Computed values

HSE06 on r²SCAN geometries run on low-density a-InGaZnO4 (ρ = 5.53 g/cm³), In atom (neighbours O at 2.14, 2.15, 2.18, 2.25 and 2.31 Å; nearest metal Ga at 3.13 Å; 2.06 Å from the defect) at an O vacancy with one H 2.1 Å away (charge 0; as H on metal; the missing O was bonded to 2 In and 1 Zn; the metals nearest to the vacant site are In at 2.1 Å, In at 2.1 Å, Zn at 2.4 Å, Zn at 3.6 Å and Zn at 3.6 Å) (remark: a learned potential made the glass; the structure isn't a minimum in HSE06; it may ionize in a larger cell; this form is never the stable one in HSE06) finished: spin-up minus spin-down s-electron count in the atomic PAW sphere = 0.051 electrons, atomic p spin population (PAW sphere) = 0.030 electrons, net spin of d character in the atom's projector augmented-wave sphere = 0.006 electrons
r2SCAN run on amorphous In-Ga-Zn oxide (In:Ga:Zn = 5:1:6), In atom (neighbours O at 2.13, 2.15, 2.15, 2.19 and 2.21 Å; nearest metal In at 3.29 Å; 5.07 Å from the defect) at an O vacancy holding one H (charge 0; as H on metal; the missing O was bonded to 1 In, 1 Ga and 1 Zn; nearest metals Ga at 2.0 Å, In at 2.1 Å, Zn at 2.5 Å, Zn at 3.3 Å and Zn at 3.7 Å) (remark: a learned potential made the glass; it may ionize in a larger cell; this form is never the stable one in HSE06) finished: spin-up minus spin-down s-electron count in the atomic PAW sphere = 0.002 electrons, atomic p spin population (PAW sphere) = 0.001 electrons, net spin of d character in the atom's projector augmented-wave sphere = 0.000 electrons
r2SCAN run on non-crystalline In-Zn oxide of metal composition In:Zn = 1:3, Zn atom (neighbours O at 1.85, 1.87 and 2.04 Å; nearest metal Zn at 2.87 Å; 2.71 Å from the defect) at an O vacancy holding one H (charge 0; as H on metal; the missing O was bonded to 4 Zn; nearest metals Zn at 1.9 Å, Zn at 2.1 Å, Zn at 2.1 Å, Zn at 2.7 Å and Zn at 3.3 Å) (remark: a learned potential made the glass; the structure isn't a minimum in HSE06; it may ionize in a larger cell; this form is never the stable one in HSE06) finished: spin-up minus spin-down s-electron count in the atomic PAW sphere = 0.021 electrons, atomic p spin population (PAW sphere) = 0.033 electrons, net spin of d character in the atom's projector augmented-wave sphere = 0.014 electrons
r2SCAN run on non-crystalline In-Ga oxide of metal composition In:Ga = 1:2, In atom (neighbours O at 2.08, 2.16, 2.20 and 2.44 Å; nearest metal Ga at 3.06 Å; 2.11 Å from the defect) with the most spin in its sphere at an O vacancy holding one H (charge 0; as H on metal; the missing O was bonded to 1 In and 2 Ga; nearest metals Ga at 1.7 Å, In at 2.1 Å, Ga at 2.4 Å, In at 3.0 Å and Ga at 3.6 Å) (remark: a learned potential made the glass; it may ionize in a larger cell; this form is never the stable one in HSE06) finished: spin-up minus spin-down s-electron count in the atomic PAW sphere = 0.183 electrons, atomic p spin population (PAW sphere) = 0.074 electrons, net spin of d character in the atom's projector augmented-wave sphere = -0.002 electrons
r2SCAN run on non-crystalline In-Zn oxide of metal composition In:Zn = 1:1, H atom (neighbours Zn at 1.68 Å (which has 3 O), In at 2.04 Å (5 O); nearest O at 2.72 and 2.87 Å) at an O vacancy holding one H (charge 0; as H on metal; the missing O was bonded to 2 In and 1 Zn; nearest metals Zn at 1.9 Å, In at 2.1 Å, In at 2.9 Å, In at 3.2 Å and In at 3.4 Å) (remark: a learned potential made the glass; it may ionize in a larger cell; this form is never the stable one in HSE06) finished: spin-up minus spin-down s-electron count in the atomic PAW sphere = 0.014 electrons
LAK on r²SCAN geometries run on amorphous multicomponent oxide with In, Ga and Zn cations in a mole ratio of 3:2:1, O atom (neighbours Ga at 2.03 Å (which has 4 O), Zn at 2.03 Å (4 O), In at 2.13 Å (4 O), In at 2.20 Å (6 O); 2.61 Å from the defect) at an O vacancy with one H 3.1 Å away (charge 0; as H on metal; the missing O was bonded to 2 In and 2 Ga; the metals nearest to the vacant site are Zn at 2.2 Å, In at 2.2 Å, In at 2.3 Å, In at 2.5 Å and Ga at 3.6 Å) (remark: a learned potential made the glass; it may ionize in a larger cell; this form is never the stable one in HSE06) finished: spin-up minus spin-down s-electron count in the atomic PAW sphere = 0.006 electrons, atomic p spin population (PAW sphere) = 0.047 electrons
r2SCAN run on amorphous multicomponent oxide with In, Ga and Zn cations in a mole ratio of 5:1:3, In atom (neighbours O at 2.12, 2.18, 2.19, 2.22, 2.29 and 2.54 Å; nearest metal Zn at 3.01 Å; 6.35 Å from the defect) at an O vacancy holding one H (charge 0; as H on metal; the missing O was bonded to 1 Ga and 2 Zn; nearest metals Zn at 1.6 Å, Zn at 2.0 Å, Ga at 2.3 Å, In at 3.1 Å and Ga at 3.4 Å) (remark: a learned potential made the glass; it may ionize in a larger cell; this form is never the stable one in HSE06) finished: spin-up minus spin-down s-electron count in the atomic PAW sphere = 0.003 electrons, atomic p spin population (PAW sphere) = 0.001 electrons, net spin of d character in the atom's projector augmented-wave sphere = 0.001 electrons
r2SCAN run on amorphous multicomponent oxide with In, Ga and Zn cations in a mole ratio of 1:2:1, H atom (neighbours Ga at 1.59 Å (which has 3 O), Zn at 1.78 Å (3 O); nearest O at 2.15 and 2.53 Å) at an O vacancy with one H 3.4 Å away (charge 0; as H on metal; the missing O was bonded to 1 In, 2 Ga and 1 Zn; the metals nearest to the vacant site are In at 1.8 Å, Zn at 2.0 Å, Ga at 2.5 Å, Ga at 3.2 Å and Ga at 3.3 Å) (remark: a learned potential made the glass; this form is never the stable one in HSE06) finished: spin-up minus spin-down s-electron count in the atomic PAW sphere = -0.001 electrons
LAK on r²SCAN geometries run on amorphous Ga-Zn oxide (Ga:Zn = 2:1), O atom (neighbours Ga at 1.86 Å (which has 4 O), Ga at 1.98 Å (5 O), Ga at 2.00 Å (4 O), Ga at 2.14 Å (4 O); 3.1 Å from the defect) at an O vacancy (charge +1; the missing O was bonded to 2 Ga and 1 Zn; nearest metals Ga at 1.7 Å, Zn at 2.3 Å, Ga at 3.1 Å, Ga at 3.3 Å and Ga at 3.4 Å) (remark: a learned potential made the glass; it may ionize in a larger cell; this form is never the stable one in HSE06) finished: spin-up minus spin-down s-electron count in the atomic PAW sphere = 0.007 electrons, atomic p spin population (PAW sphere) = 0.043 electrons
LAK on r²SCAN geometries run on non-crystalline In-Zn oxide of metal composition In:Zn = 2:1, In atom (neighbours O at 2.05, 2.08 and 2.13 Å; nearest metal Zn at 3.13 Å; 3.08 Å from the defect) with the most spin in its sphere at an O vacancy holding one H (charge 0; as H on metal; the missing O was bonded to 2 In and 2 Zn; nearest metals Zn at 1.8 Å, Zn at 2.1 Å, In at 2.5 Å, In at 2.8 Å and In at 3.1 Å) (remark: a learned potential made the glass; it may ionize in a larger cell; this form is never the stable one in HSE06) finished: spin-up minus spin-down s-electron count in the atomic PAW sphere = 0.135 electrons, atomic p spin population (PAW sphere) = 0.080 electrons, net spin of d character in the atom's projector augmented-wave sphere = 0.003 electrons
r2SCAN run on non-crystalline In-Zn oxide of metal composition In:Zn = 1:2, O atom (neighbours Zn at 2.00 Å (which has 3 O), In at 2.14 Å (5 O), In at 2.22 Å (5 O), Zn at 2.23 Å (5 O), Zn at 2.24 Å (5 O); 2.85 Å from the defect) at an O vacancy with one H 2.7 Å away (charge 0; as H on metal; the missing O was bonded to 1 In and 3 Zn; the metals nearest to the vacant site are Zn at 1.8 Å, Zn at 1.9 Å, Zn at 1.9 Å, In at 2.6 Å and In at 2.9 Å) (remark: a learned potential made the glass; it may ionize in a larger cell; this form is never the stable one in HSE06) finished: spin-up minus spin-down s-electron count in the atomic PAW sphere = 0.004 electrons, atomic p spin population (PAW sphere) = 0.040 electrons
LAK on r²SCAN geometries run on amorphous Ga-Zn oxide (Ga:Zn = 1:1), O atom (neighbours Ga at 1.90 Å (which has 4 O), Zn at 1.99 Å (4 O), Zn at 2.00 Å (4 O), Zn at 2.04 Å (3 O); 3.24 Å from the defect) at an O vacancy with one H 2.5 Å away (charge 0; as H on metal; the missing O was bonded to 1 Ga and 2 Zn; the metals nearest to the vacant site are Ga at 1.6 Å, Zn at 1.7 Å, Zn at 2.3 Å, Ga at 3.2 Å and Ga at 3.4 Å) (remark: a learned potential made the glass; this form is never the stable one in HSE06) finished: spin-up minus spin-down s-electron count in the atomic PAW sphere = 0.003 electrons, atomic p spin population (PAW sphere) = 0.043 electrons